Calculated properties

P substituting for O in Lu5Sn3O (space group Fmmm) (1 in 4) was studied in DFT-PBEsol, where its D(E) averaged from about 0.4 eV below to about 0.4 eV above E_F equals 0.622 states/eV per atom.

Within DFT-r2SCAN, a (101) film of TaAl6 (about 8 Å thick ({771} on the underlying cubic axes), with Ga for the outermost Al) is found to have a D(E) averaged from about 0.2 eV below to about 0.2 eV above E_F of 0.504 states/eV per atom.

Within DFT-r2SCAN, In replacing Ga (In_Ga) in Ir₂ZnGa (space group No. 225) (1 in every 8 substituted) is found to have a substitutional energy of 1.1 eV.

A slab model of the (110) surface of LaCu₂ (ca. 13 Å thick, outermost copper exchanged for germanium) was studied in DFT-r2SCAN, where its D(E) averaged from about 0.2 eV below to about 0.2 eV above E_F equals 0.677 states/eV per atom.

Within DFT-HSE06, the (0001) surface of Rh (space group R-3m) (6.5 Å film) is found to have a D(E) averaged from about 0.2 eV below to about 0.2 eV above E_F of 0.808 states/eV per atom.

Within HSE06+D3, a sheet of In2Ga2SSe3 (space group Pm) (1 layer) is found to have an energy of cleavage of 0.2 J/m².

Within SOGGA, the (11-20) surface of IrRhZn4Si2 (space group P-6m2) (10.1 Å film) (remark: doubtful: it includes the strain energy of another functional's geometry) is found to have a surface energy γ of 1.8 J/m².

Within DFT-HSE06, V₂NAs (space group No. 194) is found to have a D(E) averaged from about 0.2 eV below to about 0.2 eV above E_F of 0.622 states/eV per atom.

Within DFT (LDA), the (010) face of ordered Mg₀.₇₅Zn₀.₂₅O (space group No. 8) (slab thickness = 8.2 Å) is found to have a theoretical E_g (direct) of 2.373 eV.

Within DFT-HSE06, Au replacing Ni (Au_Ni) in La₄Pt₃Ni (space group No. 25) (1 in every 4 substituted) (remark: doubtful: it includes the strain energy of another functional's geometry) is found to have a substitutional energy of -1.0 eV.

A 2D form of SnPt₂O₆ (space group No. 12) (1L nanosheet) was studied in HSE06+D3, where its IP equals 8.3 eV.

Within PET-OMat-S (machine-learned potential), VSn (space group I4/mmm) is found to have a formation energy of 0.0 eV/atom.

The (0001) face of MnPt₃ (space group No. 194) (slab thickness = 4.5 Å) was studied in DFT-PBEsol, where its total magnetic moment per atom equals 1.1 μ_B/atom.

Sb replacing Se (Sb_Se) (site 3 of 4) in Ta₃RuSe₈ (space group No. 8) (1 in every 16 substituted) was studied in DFT (LDA) (remark: doubtful: it includes the strain energy of another functional's geometry), where its substitutional energy equals 2.2 eV.

Within DFT-PBEsol, Ir₄Co₆NiPtAl₄ (space group No. 69) is found to have an isotropic Poisson ratio (VRH) of 0.319, a polycrystalline longitudinal sound velocity of 5.245 km/s, a shear sound speed (polycrystalline) of 2.704 km/s and a Debye temperature derived from elastic moduli of 389.7 K.

Neutral antisite Ga on the As sublattice (Ga_As) (site 2 of 8) in ordered In₀.₅Ga₀.₃₇₅Al₀.₁₂₅As (space group No. 6) (32-atom supercell, referenced to the pure elements) was studied in DFT-HSE06 (remark: doubtful: it includes the strain energy of another functional's geometry), where its defect formation energy equals 2.5 eV.

ordered Hf₀.₅Ti₁.₅Ni₂GaBi (space group No. 5) was studied in SevenNet-l3i5 (machine-learned potential), where its G_VRH equals 27.78 GPa, its E_Hill equals 77.02 GPa, its highest phonon frequency at q = 0 for the cell used in the calculation equals 260.6 cm-1, its ΔE_mix vs. I4̄2d Hf₂Ni₂GaBi and I4̄2d Ti₂Ni₂GaBi equals 9.302 meV atom⁻¹, its isotropic Poisson ratio (VRH) equals 0.386 and its polycrystalline longitudinal sound velocity equals 4.155 km/s.

Within DFT (LDA), ordered Sn₀.₅Ge₀.₅O₂ (space group No. 47) (remark: doubtful: it includes the strain energy of another functional's geometry) is found to have a formation energy of -1.8 eV/atom.

Bi replacing Te (Bi_Te) in ordered K₀.₅Na₀.₅CuTe (space group No. 164) (1 in every 8 substituted) was studied in BEEF-vdW, where its substitutional energy equals 1.7 eV.

Within PET-OMat-S (machine-learned potential), Pb replacing In (Pb_In) in BaInSnH (space group No. 156) (1 in every 9 substituted) is found to have a substitutional energy of 0.8 eV.

Within r2SCAN+D3(BJ)+SOC, neutral antisite Se on the Te sublattice (Se_Te) (next to 3 Pt) in ZrPt₂Se₄Te₂ (space group No. 156) (36-atom supercell) is found to have a D(E) averaged from about 0.4 eV below to about 0.4 eV above E_F of 0.208 states/eV per atom.

The neutral Mg vacancy (V_Mg) in MgZrRhCu (space group No. 216) (32-atom supercell) was studied in DFT-PBEsol, where its D(E) averaged from about 0.4 eV below to about 0.4 eV above E_F equals 0.715 states/eV per atom.

ordered Al₂Se₂.₅S₀.₅ (space group No. 8) was studied in DFT (LDA), where its conduction-band effective mass equals 0.50 mₑ.

Neutral antisite Ga on the In sublattice (Ga_In) (site 1 of 5) in In₅Ga₂PSb₆ (space group No. 8) (42-atom supercell, referenced to the pure elements) was studied in PBEsol+D3 (remark: doubtful: it includes the strain energy of another functional's geometry), where its defect formation energy equals -0.1 eV.